DFT results

Formula, Symmetry, Functional, Result
PdTiSb, "P-62m, no. 189", r2SCAN meta-GGA, magnitude of C_Q(Pd) 11.7 MHz; position of the highest-frequency peak in the palladium NQR spectrum 3.11 MHz
potassium calcium iodide, "Cmcm, no. 63", r2SCAN+rVV10, magnitude of C_Q(Ca) 0.374 MHz; position of the highest-frequency peak in the calcium NQR spectrum 0.077 MHz
Pt3CaGe, "P4mm, no. 99", r2SCAN meta-GGA, magnitude of C_Q(Ge) 39.1 MHz; position of the highest-frequency peak in the germanium NQR spectrum 6.52 MHz
ordered Mg0.5Cd0.25Zn0.25S, "I-42m, no. 121", r2SCAN meta-GGA, magnitude of C_Q(S) 6.06 MHz; position of the highest-frequency peak in the sulfur NQR spectrum 3.48 MHz
RbIF4, "C2/c, no. 15", r2SCAN meta-GGA, magnitude of C_Q(I) 3682 MHz; position of the highest-frequency peak in the iodine NQR spectrum 1104 MHz
Zn4Cu3Pd, "I4/mmm, no. 139", r2SCAN meta-GGA, magnitude of C_Q(Zn) 4.49 MHz; position of the highest-frequency peak in the zinc NQR spectrum 1.34 MHz
MnCsP2S7, "C2, no. 5", r2SCAN+rVV10, magnitude of C_Q(Mn) 18.7 MHz; position of the highest-frequency peak in the manganese NQR spectrum 5.58 MHz; principal component of the electric field gradient at the phosphorus site 3.29 ×10²¹ V/m²; asymmetry parameter of the electric field gradient at P 0.63
EuHfP2O8, "C2/m, no. 12", r2SCAN meta-GGA, magnitude of C_Q(Hf) 1583 MHz; position of the highest-frequency peak in the hafnium NQR spectrum 335 MHz; principal component of the electric field gradient at the phosphorus site -3.19 ×10²¹ V/m²; asymmetry parameter of the electric field gradient at P 0.01
CoDy2BaO5, "Immm, no. 71", r2SCAN+U, magnitude of C_Q(Co) 133 MHz; position of the highest-frequency peak in the cobalt NQR spectrum 28.5 MHz
Ca5B3N6, Im-3m, r2SCAN meta-GGA, magnitude of C_Q(N) 0.939 MHz; position of the highest-frequency peak in the nitrogen NQR spectrum 0.704 MHz
GdHIF, "R-3m, no. 166", r2SCAN+rVV10, magnitude of C_Q(H) 0.031 MHz; position of the highest-frequency peak in the hydrogen NQR spectrum 0.023 MHz; principal component of the electric field gradient at the iodine site 6.36 ×10²¹ V/m²; asymmetry parameter of the electric field gradient at I 0.01; magnitude of C_Q(I) 106 MHz; position of the highest-frequency peak in the iodine NQR spectrum 31.7 MHz
MgLa3O, "Cmmm, no. 65", r2SCAN+rVV10, magnitude of C_Q(O) 0.314 MHz; position of the highest-frequency peak in the oxygen NQR spectrum 0.094 MHz
Bi2Sc2BaS, "P4/mmm, no. 123", r2SCAN+rVV10, magnitude of C_Q(Sc) 27.6 MHz; position of the highest-frequency peak in the scandium NQR spectrum 5.35 MHz; principal component of the electric field gradient at the bismuth site 35.7 ×10²¹ V/m²; asymmetry parameter of the electric field gradient at Bi 0.00; magnitude of C_Q(Bi) 364 MHz; position of the highest-frequency peak in the bismuth NQR spectrum 60.7 MHz
double perovskite La2LiSbO6, -, r2SCAN meta-GGA, magnitude of C_Q(La) 59.7 MHz; position of the highest-frequency peak in the lanthanum NQR spectrum 12.7 MHz; principal component of the electric field gradient at the antimony site -1.45 ×10²¹ V/m²; asymmetry parameter of the electric field gradient at Sb 0.65; magnitude of C_Q(Sb) 19.0 MHz; position of the highest-frequency peak in the antimony NQR spectrum 5.33 MHz
RuNiSbO6, "P-31c, no. 163", r2SCAN+U, magnitude of C_Q(Ru) 22.0 MHz; position of the highest-frequency peak in the ruthenium NQR spectrum 6.59 MHz; principal component of the electric field gradient at the antimony site 5.52 ×10²¹ V/m²; asymmetry parameter of the electric field gradient at Sb 0.24; magnitude of C_Q(Sb) 72.5 MHz; position of the highest-frequency peak in the antimony NQR spectrum 21.5 MHz
Sc3Zr3CuTe2, P-62m, r2SCAN meta-GGA, magnitude of C_Q(Zr) 19.1 MHz; position of the highest-frequency peak in the zirconium NQR spectrum 5.52 MHz; principal component of the electric field gradient at the copper site -3.22 ×10²¹ V/m²; asymmetry parameter of the electric field gradient at Cu 0.00; magnitude of C_Q(Cu) 17.1 MHz; position of the highest-frequency peak in the copper NQR spectrum 8.57 MHz
Ir7Mg4Ge6, "Im-3m, no. 229", r2SCAN meta-GGA, magnitude of C_Q(Ge) 25.4 MHz; position of the highest-frequency peak in the germanium NQR spectrum 4.23 MHz
CaTaAsO6, P-31c, r2SCAN meta-GGA, magnitude of C_Q(Ta) 1622 MHz; position of the highest-frequency peak in the tantalum NQR spectrum 348 MHz; principal component of the electric field gradient at the arsenic site -0.46 ×10²¹ V/m²; asymmetry parameter of the electric field gradient at As 0.00; magnitude of C_Q(As) 3.45 MHz; position of the highest-frequency peak in the arsenic NQR spectrum 1.72 MHz
Ga2PdBa3, "C2/c, no. 15", r2SCAN meta-GGA, magnitude of C_Q(Ga) 30.6 MHz; position of the highest-frequency peak in the gallium NQR spectrum 15.5 MHz
GaNi2Sc2, "Immm, no. 71", r2SCAN meta-GGA, magnitude of C_Q(Ni) 23.0 MHz; position of the highest-frequency peak in the nickel NQR spectrum 11.5 MHz; principal component of the electric field gradient at the gallium site 8.52 ×10²¹ V/m²; asymmetry parameter of the electric field gradient at Ga 0.60; magnitude of C_Q(Ga) 35.2 MHz; position of the highest-frequency peak in the gallium NQR spectrum 18.6 MHz
AlV, "Pmma, no. 51", r2SCAN meta-GGA, magnitude of C_Q(Al) 4.42 MHz; position of the highest-frequency peak in the aluminum NQR spectrum 1.27 MHz
Sr2CoSe2O6Cl2, "P2_1/c, no. 14", r2SCAN+U, magnitude of C_Q(Co) 84.9 MHz; position of the highest-frequency peak in the cobalt NQR spectrum 16.3 MHz; principal component of the electric field gradient at the selenium site -35.4 ×10²¹ V/m²; asymmetry parameter of the electric field gradient at Se 0.11; principal component of the electric field gradient at the chlorine site 6.58 ×10²¹ V/m²; asymmetry parameter of the electric field gradient at Cl 0.65
CrPd14Bi, P4/mmm, r2SCAN meta-GGA, magnitude of C_Q(Bi) 54.5 MHz; position of the highest-frequency peak in the bismuth NQR spectrum 9.09 MHz
ULiI6, "P-31m, no. 162", r2SCAN+rVV10, magnitude of C_Q(I) 237 MHz; position of the highest-frequency peak in the iodine NQR spectrum 64.8 MHz